Calculated properties

r²SCAN run on WCu5Al4 (space group P4/mmm), in the unit cell of WRu5Al4 finished: average DOS within approximately ±0.2 eV of the Fermi level = 0.274 states/eV per atom
PBEsol+D3(BJ) run on RbAgAlF6 (space group C2) (remark: doubtful: the average over energy may be far from the value at the Fermi level itself, and can even change the other way) finished: average DOS within approximately ±0.2 eV of the Fermi level = 0.701 states/eV per atom
r2SCAN+rVV10 run on HfTiO (space group P3m1) finished: average DOS within approximately ±0.2 eV of the Fermi level = 0.272 states/eV per atom, mean magnitude of the group velocity on the Fermi surface = 5.324 10⁵ m/s
LDA run on Pb3Ge7 (space group R3m), in the unit cell of Sn3Ge7 finished: average DOS within approximately ±0.2 eV of the Fermi level = 0.153 states/eV per atom
HISS run on Ru2Pt (space group P-62m), in the unit cell of Ru2Ni finished: average DOS within approximately ±0.2 eV of the Fermi level = 0.810 states/eV per atom
HSE run on FePtCu2 (space group P4mm), in the unit cell of FeNiCu2 finished: average DOS within approximately ±0.2 eV of the Fermi level = 0.349 states/eV per atom, spin polarization ratio near the Fermi energy = -32.16 %, maximum site-projected spin moment = 3.304 μB
LDA (VWN) run on VRhZn (space group P4/nmm), ε_biax = -2% in the (001) plane (remark: doubtful: the average over energy may be far from the value at the Fermi level itself, and can even change the other way) finished: average DOS within approximately ±0.2 eV of the Fermi level = 0.706 states/eV per atom
HSE run on YSc2In3 (space group P4/mmm) finished: average DOS within approximately ±0.2 eV of the Fermi level = 0.473 states/eV per atom
r2SCAN+rVV10 run on Co3Ga2B2 (space group Cmmm) finished: average DOS within approximately ±0.2 eV of the Fermi level = 0.613 states/eV per atom
GGA-PBEsol run on RbReCl6 (space group R-3), on the lattice of CsReCl6 finished: average DOS within approximately ±0.2 eV of the Fermi level = 0.598 states/eV per atom, spin polarization ratio near the Fermi energy = 99.99 %, maximum site-projected spin moment = 1.255 μB
mTASK run on TiAuIn2 (space group P4/mmm) finished: average DOS within approximately ±0.2 eV of the Fermi level = 0.535 states/eV per atom, mean magnitude of the group velocity on the Fermi surface = 4.755 10⁵ m/s
LDA (VWN) run on W5Pt (space group Cmmm) finished: average DOS within approximately ±0.2 eV of the Fermi level = 0.873 states/eV per atom
TPSS run on hexagonal osmium monoboride finished: average DOS within approximately ±0.2 eV of the Fermi level = 0.260 states/eV per atom, mean magnitude of the group velocity on the Fermi surface = 7.478 10⁵ m/s
r2SCAN+SOC run on TiMoN (space group P4/nmm) finished: average DOS within approximately ±0.2 eV of the Fermi level = 0.559 states/eV per atom
GGA-PBEsol run on L12 PdCu3 (space group Pm-3m) finished: average DOS within approximately ±0.2 eV of the Fermi level = 0.374 states/eV per atom, free-carrier plasma energy averaged over all directions = 7.006 eV, direction-averaged resistivity scaling figure of merit (ρ0λ) = 7.963 10⁻¹⁶ Ω m², E − E(I4/mmm) = -8.03 meV/atom
HSE run on Ga2Al2N3P (space group P3m1), +2.4% uniaxial strain along [1-100] finished: average DOS within approximately ±0.2 eV of the Fermi level = 0.024 states/eV per atom
LDA run on TaNi6Sn (space group P4/mmm), ε_biax = -2% in the (110) plane finished: average DOS within approximately ±0.2 eV of the Fermi level = 0.550 states/eV per atom
r²SCAN run on BaAgO2 (space group Cmcm) finished: average DOS within approximately ±0.2 eV of the Fermi level = 0.758 states/eV per atom
LDA run on Zr2Au2GaAl (space group P-6m2) finished: average DOS within approximately ±0.2 eV of the Fermi level = 0.822 states/eV per atom
LDA run on Cu3Al (space group R-3m) (remark: doubtful) finished: average DOS within approximately ±0.2 eV of the Fermi level = 0.290 states/eV per atom, mean magnitude of the group velocity on the Fermi surface = 7.635 10⁵ m/s
GGA-PBEsol run on PtNi2Si4 (space group R-3m), at 6 GPa finished: average DOS within approximately ±0.2 eV of the Fermi level = 0.262 states/eV per atom
HSE run on HfZrMn4 (space group F-43m), -1% [110] uniaxial strain finished: average DOS within approximately ±0.2 eV of the Fermi level = 0.647 states/eV per atom, spin polarization ratio near the Fermi energy = -40.80 %, maximum site-projected spin moment = 3.801 μB
optB88-vdW run on dihafnium selenide (Hf2Se) (space group P63/mmc) finished: average DOS within approximately ±0.2 eV of the Fermi level = 0.380 states/eV per atom
LDA run on BaAl2Sn2 (space group I4/mmm) finished: average DOS within approximately ±0.2 eV of the Fermi level = 0.317 states/eV per atom
GGA-PBEsol run on fluorite-type PtAl2 (space group Fm-3m), -3.6% uniaxial strain along [001], other dimensions held finished: average DOS within approximately ±0.2 eV of the Fermi level = 0.385 states/eV per atom, mean magnitude of the group velocity on the Fermi surface = 9.947 10⁵ m/s, elastic strain energy = 13.56 meV/atom, uniaxial stress (+ tensile, − compressive) = -7.349 GPa
r2SCAN+rVV10 run on zeta′-Au5Sn, under 15 GPa pressure finished: average DOS within approximately ±0.2 eV of the Fermi level = 0.237 states/eV per atom
r²SCAN run on La3AlO (space group Pm-3m) finished: average DOS within approximately ±0.2 eV of the Fermi level = 0.556 states/eV per atom, VRH shear modulus G = 41.64 GPa, modulus of elasticity (Hill average) = 104.4 GPa, elastic tensor component C11 = 133.6 GPa, elastic tensor component C12 = 39.34 GPa, elastic tensor component C44 = 38.34 GPa
r2SCAN+SOC run on Fe3Al2Ge (space group P-3m1), on the lattice of Fe3Al2Si finished: average DOS within approximately ±0.2 eV of the Fermi level = 0.760 states/eV per atom, maximum site-projected spin moment = 0.579 μB, largest single-atom μ_orb (magnitude) = 0.026 μB
optB88-vdW run on NbTiSi2 (space group Amm2) finished: average DOS within approximately ±0.2 eV of the Fermi level = 0.644 states/eV per atom, mean magnitude of the group velocity on the Fermi surface = 3.640 10⁵ m/s
GGA-PBEsol run on In2GaAsBi2 (space group Imm2) finished: average DOS within approximately ±0.2 eV of the Fermi level = 0.117 states/eV per atom, VRH shear modulus G = 18.37 GPa, modulus of elasticity (Hill average) = 48.18 GPa, Poisson's ratio νH in the Hill approximation = 0.312, longitudinal acoustic velocity (polycrystalline average) = 3.143 km s⁻¹, S-wave velocity of the polycrystalline material = 1.644 km s⁻¹
LDA run on FeRuSi8 (space group Cmmm) finished: average DOS within approximately ±0.2 eV of the Fermi level = 0.357 states/eV per atom
r2SCAN+D3(BJ)-ATM run on ZrNbSn (space group I4/mmm), +3% biaxial strain in the (110) plane, other dimensions held finished: average DOS within approximately ±0.2 eV of the Fermi level = 0.553 states/eV per atom, elastic strain energy = 38.42 meV/atom, mean in-plane stress (negative in compression) = 9.049 GPa